First-principles data

DFT (PBE) predicts that Ni₂SiAl (space group P4/mmm, No. 123) has a lowest q = 0 optical phonon frequency ν_opt (minus sign if imaginary) of 116.2 cm⁻¹.

PET-MAD-S 1.6 (machine-learned potential) predicts that Nb₂WCN₂ (space group C2, No. 5) has a lowest q = 0 optical phonon frequency ν_opt (minus sign if imaginary) of 208.7 cm⁻¹.

SevenNet-0 (machine-learned potential) gives NbTaAg₂O₆ (space group Amm2, No. 38) a lowest q = 0 optical phonon frequency ν_opt (minus sign if imaginary) of 43.12 cm⁻¹.

DFT (PBEsol) gives Al₂Ti (space group Fm3̄m, No. 225) (in the PtAl₂ lattice) a lowest q = 0 optical phonon frequency ν_opt (minus sign if imaginary) of 295.6 cm⁻¹.

DFT (PBEsol) gives TlCuSSe (space group Pmm2, No. 25) a lowest q = 0 optical phonon frequency ν_opt (minus sign if imaginary) of 46.57 cm⁻¹.

PET-OMat-S+D3(BJ) (machine-learned potential) gives TaAlCl₈ (space group P2, No. 3) a lowest q = 0 optical phonon frequency ν_opt (minus sign if imaginary) of 50.49 cm⁻¹.

PBE+D3(BJ) predicts that 1T-VS₂ (in the PtS₂ lattice) has a lowest q = 0 optical phonon frequency ν_opt (minus sign if imaginary) of 52.29 cm⁻¹.

PET-OMat-S (machine-learned potential) gives Al₂Ag₂CoTi (space group Amm2, No. 38) (remark: doubtful: it relaxed to a cell whose proportions differ from the given one's by over 8%) a lowest q = 0 optical phonon frequency ν_opt (minus sign if imaginary) of 100.4 cm⁻¹.